Within PET-OMat-S (machine-learned potential), TaCoNiGa (P42/mmc) is found to have a mean atomic volume of 13.2 Å3/atom.

ZrPd2Cu (I4/mmm, no. 139) was studied in SevenNet-l3i5 (machine-learned potential) (remark: without LO-TO splitting), where its top zone-centre optical mode equals 185 cm^-1.

LiAgCrO4 (I-4, no. 82) was studied in DFT (PBEsol), where its incompressibility equals 45 GPa.

Within HSE06 hybrid DFT, Ag2ScAsSe4 (Imma, no. 74) is found to have a theoretical band-gap energy of 0.37 eV.

HfTi2PdNi3P4 (Pm, no. 6) (pressurized to 2 GPa) was studied in SCAN, where its density of electronic states g(E) within roughly 0.4 eV on either side of the Fermi level equals 0.330 states/eV per atom.

ZnCoS2 (P-4m2, no. 115) was studied in HSE06 hybrid DFT, where its total magnetic moment per atom equals 0.00 μB per atom.

Within vdW-DF2, dicobalt boride (Co2B) (Fddd, no. 70) (NSP calculation) is found to have a density of electronic states g(E) within roughly 0.4 eV on either side of the Fermi level of 1.501 states/eV per atom.

Within DFT-LDA, Bi2Si2O7 (C2/m, no. 12) is found to have a theoretical direct band gap of 2.345 eV.

Within r2SCAN meta-GGA, Hg4ZnS4Se (R3m) is found to have a mean atomic volume of 25.4 Å3/atom.

TaPtSi (P-62m, no. 189) was studied in DFT (PBEsol), where its incompressibility equals 242 GPa.

Within EAM (force field), Co5Ni7 (Cmmm, no. 65) (remark: without LO-TO splitting) is found to have a top zone-centre optical mode of 319 cm^-1.

Al2InAs3 (Cmc21, no. 36) (uniaxially strained by +1.5% along [001], zero transverse strain) was studied in DFT (PBEsol), where its E(ε) − E(0) equals 2.154 meV per atom and its uniaxial stress (+ tensile, − compressive) equals 1.974 GPa.